{"compound": "NbMoN2", "space_group": "P-3m1", "method": "PET-OMAD-S (machine-learned potential)", "second-order elastic constant C44 [GPa]": 255.0, "Poisson's ratio (Voigt–Reuss–Hill average)": 0.246, "isotropic aggregate VP [km/s]": 8.226, "shear sound speed (polycrystalline) [km/s]": 4.771, "Debye temperature from elastic constants [K]": 727.0}
{"compound": "TiRe₃S₄Te₄", "space_group": "No. 160", "method": "PET-MAD-S 1.6 (machine-learned potential)", "second-order elastic constant C44 [GPa]": 19.56, "Poisson's ratio (Voigt–Reuss–Hill average)": 0.315, "isotropic aggregate VP [km/s]": 3.485, "shear sound speed (polycrystalline) [km/s]": 1.812, "Debye temperature from elastic constants [K]": 215.9}
{"compound": "La2Mn2I", "space_group": "P-6m2", "method": "PET-OMat-S (machine-learned potential)", "second-order elastic constant C44 [GPa]": 23.21, "Poisson's ratio (Voigt–Reuss–Hill average)": 0.253, "isotropic aggregate VP [km/s]": 3.349, "shear sound speed (polycrystalline) [km/s]": 1.927, "Debye temperature from elastic constants [K]": 212.1}
{"compound": "Cd2Ga3Al3", "space_group": "P-4m2", "method": "PET-MAD-S 1.6 (machine-learned potential)", "second-order elastic constant C44 [GPa]": 8.95, "Poisson's ratio (Voigt–Reuss–Hill average)": 0.410, "isotropic aggregate VP [km/s]": 3.785, "shear sound speed (polycrystalline) [km/s]": 1.476, "Debye temperature from elastic constants [K]": 189.6}
{"compound": "tetragonal zirconia", "method": "PET-OMat-S+D3(BJ) (machine-learned potential)", "second-order elastic constant C44 [GPa]": 33.77, "Poisson's ratio (Voigt–Reuss–Hill average)": 0.318, "measured": "Poisson's ratio 0.31 (298 K, partially stabilised with 3 mol% Y2O3)"}
{"compound": "MgTl₂As₂", "space_group": "No. 166", "method": "PET-MAD-S 1.6 (machine-learned potential)", "second-order elastic constant C44 [GPa]": 15.88}
{"compound": "SrHg₂As₂", "space_group": "No. 164", "method": "PET-OMAD-S (machine-learned potential)", "second-order elastic constant C44 [GPa]": 10.22, "Poisson's ratio (Voigt–Reuss–Hill average)": 0.335, "isotropic aggregate VP [km/s]": 2.966, "shear sound speed (polycrystalline) [km/s]": 1.476, "Debye temperature from elastic constants [K]": 167.9}
{"compound": "face-centered cubic lead", "method": "DFT (PBEsol)", "second-order elastic constant C44 [GPa]": 19.95, "measured": "C44 14.98 GPa (fcc, single crystal, 296 K, adiabatic)"}
{"compound": "lanthanum bismuthide (LaBi)", "space_group": "No. 225", "method": "DFT (PBE)", "second-order elastic constant C44 [GPa]": 17.03}
{"compound": "Sc₂ZnO₄", "space_group": "No. 160", "method": "SevenNet-l3i5 (machine-learned potential)", "second-order elastic constant C44 [GPa]": 53.93, "Poisson's ratio (Voigt–Reuss–Hill average)": 0.333, "isotropic aggregate VP [km/s]": 7.359, "shear sound speed (polycrystalline) [km/s]": 3.682, "Debye temperature from elastic constants [K]": 528.4}
{"compound": "HgZnSeTe", "space_group": "No. 160", "method": "MACE-MPA-0 (machine-learned potential)", "second-order elastic constant C44 [GPa]": 14.73, "Poisson's ratio (Voigt–Reuss–Hill average)": 0.323, "isotropic aggregate VP [km/s]": 3.120, "shear sound speed (polycrystalline) [km/s]": 1.595, "Debye temperature from elastic constants [K]": 170.7}
{"compound": "Ba₂ScTaO₆", "space_group": "No. 123", "method": "SevenNet-0 (machine-learned potential)", "second-order elastic constant C44 [GPa]": 83.47, "Poisson's ratio (Voigt–Reuss–Hill average)": 0.242, "isotropic aggregate VP [km/s]": 6.104, "shear sound speed (polycrystalline) [km/s]": 3.561, "Debye temperature from elastic constants [K]": 483.0}